{"formula": "NiCuZnAl", "sg": "P4mm, no. 99", "case": "neutral Cu vacancy defect (Vac(Cu)), cell size N_atoms = 32", "xc": "r2SCAN meta-GGA", "density of states within about 0.4 eV of the Fermi level [states/eV per atom]": 0.354}
{"formula": "HfNb6MoN8", "sg": "Pmm2, no. 25", "xc": "HSE06 hybrid DFT", "density of states within about 0.4 eV of the Fermi level [states/eV per atom]": 0.162}
{"formula": "Ti5In2Sb", "sg": "I4/mmm, no. 139", "case": "neutral Sb-on-Ti antisite defect (Sb(Ti)) (next to 4 In, 2 Sb and 6 Ti), cell size N_atoms = 32", "xc": "GGA-PBEsol", "density of states within about 0.4 eV of the Fermi level [states/eV per atom]": 0.840}
{"formula": "Ba2Ag2NiO2Se2", "sg": "I4/mmm, no. 139", "case": "substitutional S on the Se site (S(Se)), substituted fraction x = 1/8", "xc": "HSE06 hybrid DFT", "density of states within about 0.4 eV of the Fermi level [states/eV per atom]": 0.001, "largest spin moment on one atom [μB]": 1.736}
{"formula": "LiMoOsAl", "sg": "F-43m, no. 216", "xc": "r2SCAN meta-GGA", "density of states within about 0.4 eV of the Fermi level [states/eV per atom]": 0.179}
{"formula": "Ge2Si3C2", "sg": "Cm, no. 8", "case": "neutral C vacancy defect (Vac(C)) (site 2 of 4), cell size N_atoms = 42", "xc": "GFN1-xTB (tight binding)", "density of states within about 0.4 eV of the Fermi level [states/eV per atom]": 0.137}
{"formula": "Y3Sn7", "sg": "Cmmm", "case": "neutral Sn vacancy (site 3 of 4), 30-atom cell", "xc": "HSE06 hybrid DFT", "density of states within about 0.4 eV of the Fermi level [states/eV per atom]": 0.332}
{"formula": "Ni6CoPt", "sg": "P-6m2", "xc": "HSE12s", "remark": "doubtful: the cell isn't fully relaxed", "density of states within about 0.4 eV of the Fermi level [states/eV per atom]": 0.412, "spin polarisation near the Fermi level [%]": -40.51, "largest spin moment on one atom [μB]": 2.076, "energy of mixing from Ni3Pt and Ni3Co in the P63/mmc structure [meV/atom]": -7.971}
{"formula": "Zr2MoGe2", "sg": "P4/mbm, no. 127", "case": "substitutional Ti on the Zr site (Ti(Zr)), substituted fraction x = 1/12", "xc": "r2SCAN+SOC", "density of states within about 0.4 eV of the Fermi level [states/eV per atom]": 0.355}
{"formula": "Sc6GeSe2S3", "sg": "C2/m, no. 12", "case": "substitutional Zr on the Sc site (Zr(Sc)) (site 2 of 2), substituted fraction x = 1/18", "xc": "HSE06 hybrid DFT", "density of states within about 0.4 eV of the Fermi level [states/eV per atom]": 0.345}
{"formula": "MnFePt2Ni4", "sg": "Pmm2, no. 25", "case": "substitutional Pb on the Pt site (Pb(Pt)) (next to 4 Mn, 6 Ni and 2 Pt), substituted fraction x = 1/8", "xc": "GGA-PBEsol", "density of states within about 0.4 eV of the Fermi level [states/eV per atom]": 0.753, "spin polarisation near the Fermi level [%]": -24.66, "largest spin moment on one atom [μB]": 3.507}
{"formula": "Cu2ZnAlTe4", "sg": "Fmm2, no. 42", "xc": "HSE06 hybrid DFT", "density of states within about 0.4 eV of the Fermi level [states/eV per atom]": 0.314}
{"formula": "FePt9Cu2", "sg": "P4/mmm", "case": "neutral Fe-on-Cu antisite, 48-atom cell", "xc": "GGA-PBEsol", "remark": "not the ground state", "density of states within about 0.4 eV of the Fermi level [states/eV per atom]": 0.891, "spin polarisation near the Fermi level [%]": -10.92, "net spin moment of the cell [μB]": 19.68, "largest spin moment on one atom [μB]": 3.209}
{"formula": "SiGe", "sg": "R3", "xc": "GGA-PBEsol", "density of states within about 0.4 eV of the Fermi level [states/eV per atom]": 0.194}
{"formula": "Zr6CuGa2", "sg": "P31m, no. 157", "case": "substitutional Sn on the Ga site (Sn(Ga)), substituted fraction x = 1/12", "xc": "r2SCAN meta-GGA", "density of states within about 0.4 eV of the Fermi level [states/eV per atom]": 1.037}
{"formula": "CaNiCuSi2", "sg": "I-4m2, no. 119", "case": "neutral Ni vacancy defect (Vac(Ni)), cell size N_atoms = 25", "xc": "r2SCAN meta-GGA", "density of states within about 0.4 eV of the Fermi level [states/eV per atom]": 0.452}
{"formula": "Nb5Cu4Si4", "sg": "I4/m, no. 87", "case": "substitutional Au on the Cu site (Au(Cu)), x_Au = 12.5%", "xc": "r2SCAN meta-GGA", "density of states within about 0.4 eV of the Fermi level [states/eV per atom]": 0.328}
{"formula": "SrRh6As4", "sg": "P-6m2", "xc": "r2SCAN+SOC", "density of states within about 0.4 eV of the Fermi level [states/eV per atom]": 0.460}
{"formula": "Sc3Rh", "sg": "Pnma, no. 62", "case": "substitutional Ti on the Sc site (Ti(Sc)) (12-fold site), substituted fraction x = 1/24", "xc": "SOGGA", "density of states within about 0.4 eV of the Fermi level [states/eV per atom]": 1.036}
{"formula": "PdGa", "sg": "P213", "case": "Al substituting for Ga, 1 in 16", "xc": "r2SCAN meta-GGA", "density of states within about 0.4 eV of the Fermi level [states/eV per atom]": 0.275}
{"formula": "Ti2Ir2Co2ZnGa", "sg": "P-4m2, no. 115", "case": "substitutional Sc on the Ti site (Sc(Ti)) (site 2 of 2), substituted fraction x = 1/8", "xc": "N12", "density of states within about 0.4 eV of the Fermi level [states/eV per atom]": 0.479, "spin polarisation near the Fermi level [%]": 30.46, "net spin moment of the cell [μB]": 2.987, "largest spin moment on one atom [μB]": 0.435}
{"formula": "YIrPtSi2", "sg": "P4/nmm", "case": "neutral Si vacancy (4-fold site), 40-atom cell", "xc": "HSE06 hybrid DFT", "density of states within about 0.4 eV of the Fermi level [states/eV per atom]": 0.281}
{"formula": "Sr2PtPd3Ga4", "sg": "P-4m2, no. 115", "case": "neutral Pt-on-Ga antisite defect (Pt(Ga)) (site 1 of 3), cell size N_atoms = 30", "xc": "r2SCAN meta-GGA", "density of states within about 0.4 eV of the Fermi level [states/eV per atom]": 0.461}
{"formula": "Zr2Ta2WC5", "sg": "C2/m, no. 12", "case": "substitutional Hf on the Zr site (Hf(Zr)), substituted fraction x = 1/6", "xc": "HSE06 hybrid DFT", "density of states within about 0.4 eV of the Fermi level [states/eV per atom]": 0.215}
{"formula": "beta-Mn-type Mo3Al2C", "case": "substitutional Mg on the Mo site (Mg(Mo)), substituted fraction x = 1/12", "xc": "HISS", "density of states within about 0.4 eV of the Fermi level [states/eV per atom]": 0.331}
{"formula": "Sr2Au4InGa3", "sg": "P-4m2, no. 115", "case": "neutral Sr vacancy defect (Vac(Sr)), cell size N_atoms = 30", "xc": "MS1", "density of states within about 0.4 eV of the Fermi level [states/eV per atom]": 0.431}
{"formula": "CaScPt2Ga2", "sg": "P-3m1, no. 164", "case": "substitutional Hf on the Sc site (Hf(Sc)), substituted fraction x = 1/6", "xc": "r2SCAN meta-GGA", "density of states within about 0.4 eV of the Fermi level [states/eV per atom]": 0.538}
{"formula": "Ti6C2N", "sg": "P4_2/mnm, no. 136", "xc": "HSE12s", "density of states within about 0.4 eV of the Fermi level [states/eV per atom]": 0.420}
{"formula": "Sc2TiB6", "sg": "P-31m", "xc": "r2SCAN+SOC", "density of states within about 0.4 eV of the Fermi level [states/eV per atom]": 0.255}
{"formula": "A15 V3Pt", "xc": "vdW-DF3-opt2", "density of states within about 0.4 eV of the Fermi level [states/eV per atom]": 1.259}
{"formula": "TaW4S9Te", "sg": "R3m, no. 160", "case": "neutral S vacancy defect (Vac(S)) (site 6 of 9), cell size N_atoms = 45", "xc": "r2SCAN+rVV10", "density of states within about 0.4 eV of the Fermi level [states/eV per atom]": 0.102}
{"formula": "Mg2Sc6C", "sg": "Fm-3m, no. 225", "case": "neutral Sc vacancy defect (Vac(Sc)), cell size N_atoms = 36", "xc": "GGA-PBEsol", "density of states within about 0.4 eV of the Fermi level [states/eV per atom]": 1.196}